Calculated properties

compound; symmetry; system; functional; remark; result
α-quartz SiO2; P3221; (B(Si)–P(Si)) defect complex, charge +1, spin 1/2, about C1 symmetry, nucleus: O with 1 B at 1.47 Å and 1 Si at 1.67 Å, with the most spin; r2SCAN on HSE06 geometries; in a test radical the isotropic part was over 25% off the all-electron value; "isotropic ¹⁷O hyperfine constant A_iso -59.3 MHz; axial component of the ¹⁷O hyperfine tensor, (A∥ − A_iso)/2 -70.4 MHz"
rutile SnO2; P42/mnm; N on O's site next to a vacancy of O, charge +2, spin 1/2, about C2v symmetry, nucleus: O with 3 Sn at 2.02 to 2.09 Å, 4.05 Å from the atom with the most spin, mean of 2 alike; DD-PBE0 on HSE06 geometries; -; "isotropic ¹⁷O hyperfine constant A_iso -0.55 MHz; axial component of the ¹⁷O hyperfine tensor, (A∥ − A_iso)/2 0.16 MHz; electric quadrupole interaction constant eQV_zz/h of O-17 7.12 MHz; spin density integrated over the atom's Voronoi cell 0.001 electrons"
monoclinic HfO2; -; (La(Hf)–V(O)) defect complex, charge 0, spin 1/2, on the O site with 3 Hf at a mean 2.08 Å, about C1 symmetry, nucleus: O with 4 Hf at 2.15 to 2.29 Å, 2.17 Å from the atom with the most spin; DD-PBE0 on HSE06 geometries; -; "isotropic ¹⁷O hyperfine constant A_iso -18.9 MHz; axial component of the ¹⁷O hyperfine tensor, (A∥ − A_iso)/2 -5.57 MHz; electric quadrupole interaction constant eQV_zz/h of O-17 0.55 MHz; spin density integrated over the atom's Voronoi cell 0.087 electrons"
InGaZnO4; P2/m; (V(Zn)–H(i)) defect complex, Ga and Zn ordered in rows, charge 0, spin 1/2, about C1 symmetry, nucleus: O with 1 Ga at 1.89 Å and 1 Zn at 2.00 Å, with the most spin; DFT-HSE06; this charge is never the stable one; "isotropic ¹⁷O hyperfine constant A_iso -47.1 MHz; axial component of the ¹⁷O hyperfine tensor, (A∥ − A_iso)/2 -129 MHz; electric quadrupole interaction constant eQV_zz/h of O-17 -14.3 MHz; η 0.40; spin density integrated over the atom's Voronoi cell 0.870 electrons; s-orbital spin population in the atom's PAW sphere 0.012 electrons"
HfZrO4; Pc; Cu on Hf's site, polar orthorhombic phase, Hf and Zr in alternate (001) planes, charge +2, spin 3/2, about C1 symmetry, nucleus: O with 2 Zr at 2.09 Å, 1 O at 2.19 Å and 1 Hf at 2.65 Å, 3.56 Å from the atom with the most spin; PBEsol on HSE06 geometries; a lower, rearranged state exists; "isotropic ¹⁷O hyperfine constant A_iso -8.40 MHz; axial component of the ¹⁷O hyperfine tensor, (A∥ − A_iso)/2 -27.2 MHz; electric quadrupole interaction constant eQV_zz/h of O-17 -7.91 MHz; spin density integrated over the atom's Voronoi cell 0.531 electrons"
sapphire (Al2O3); -; (C(Al)–N(O)) defect complex, charge +1, spin 1/2, about C1 symmetry, nucleus: O with 1 C at 1.31 Å and 2 Al at 2.02 to 2.21 Å, 2.3 Å from the atom with the most spin; DD-PBE0 on HSE06 geometries; this charge is never the stable one; "isotropic ¹⁷O hyperfine constant A_iso -4.20 MHz; axial component of the ¹⁷O hyperfine tensor, (A∥ − A_iso)/2 -7.36 MHz; electric quadrupole interaction constant eQV_zz/h of O-17 -8.58 MHz; spin density integrated over the atom's Voronoi cell 0.038 electrons"
alpha-quartz GeO2; -; V(O), charge +1, spin 1/2, about C1 symmetry, nucleus: O with 2 Ge at 1.74 to 1.77 Å, 1.77 Å from the atom with the most spin, the lower in isotropic coupling's size of 2 such; PBEsol on HSE06 geometries; this charge is never the stable one; "isotropic ¹⁷O hyperfine constant A_iso -22.3 MHz; axial component of the ¹⁷O hyperfine tensor, (A∥ − A_iso)/2 -22.3 MHz; electric quadrupole interaction constant eQV_zz/h of O-17 -6.49 MHz; spin density integrated over the atom's Voronoi cell 0.133 electrons"
beta-Ga2O3; C2/m; N(i), charge +2, spin 1/2, about C1 symmetry, nucleus: O with 1 N at 1.30 Å and 2 Ga at 1.99 to 2.17 Å, 1.3 Å from the atom with the most spin; DD-PBE0 on HSE06 geometries; -; "isotropic ¹⁷O hyperfine constant A_iso -14.1 MHz; axial component of the ¹⁷O hyperfine tensor, (A∥ − A_iso)/2 -27.8 MHz; electric quadrupole interaction constant eQV_zz/h of O-17 -12.0 MHz; spin density integrated over the atom's Voronoi cell 0.143 electrons"
HfSiO4; I41/amd; (V(Hf)–V(O)) defect complex, charge -3, spin 1/2, about Cs symmetry, nucleus: O with 1 Si at 1.58 Å and 1 Hf at 1.97 Å, 3.5 Å from the atom with the most spin, mean of 2 alike; PBEsol on HSE06 geometries; -; "isotropic ¹⁷O hyperfine constant A_iso -3.39 MHz; axial component of the ¹⁷O hyperfine tensor, (A∥ − A_iso)/2 -1.35 MHz; electric quadrupole interaction constant eQV_zz/h of O-17 -3.37 MHz; spin density integrated over the atom's Voronoi cell 0.015 electrons"
wurtzite ZnO; -; (Cu(Zn)–N(O)) defect complex, charge +2, spin 1, about Cs symmetry, nucleus: O with 4 Zn at 1.94 to 1.97 Å, 2.89 Å from the atom with the most spin, mean of 2 alike; DD-PBE0 on HSE06 geometries; -; "isotropic ¹⁷O hyperfine constant A_iso -1.88 MHz; axial component of the ¹⁷O hyperfine tensor, (A∥ − A_iso)/2 -1.16 MHz; electric quadrupole interaction constant eQV_zz/h of O-17 0.65 MHz; spin density integrated over the atom's Voronoi cell 0.012 electrons"
monoclinic ZrO2; P21/c; Ti on Zr's site, charge -2, spin 1, about C1 symmetry, nucleus: O with 2 Zr at 1.98 to 2.06 Å and 1 Ti at 2.15 Å, 2.15 Å from the atom with the most spin; PBEsol on HSE06 geometries; -; "isotropic ¹⁷O hyperfine constant A_iso 3.40 MHz; axial component of the ¹⁷O hyperfine tensor, (A∥ − A_iso)/2 0.49 MHz; electric quadrupole interaction constant eQV_zz/h of O-17 -0.92 MHz; spin density integrated over the atom's Voronoi cell 0.037 electrons"
cubic Y2O3; Ia-3; interstitial O, charge +1, spin 1/2, about C1 symmetry, nucleus: O with 1 O at 1.32 Å and 3 Y at 2.31 to 2.60 Å, 1.32 Å from the atom with the most spin; PBEsol on HSE06 geometries; -; "isotropic ¹⁷O hyperfine constant A_iso -12.1 MHz; axial component of the ¹⁷O hyperfine tensor, (A∥ − A_iso)/2 -56.2 MHz; spin density integrated over the atom's Voronoi cell 0.330 electrons"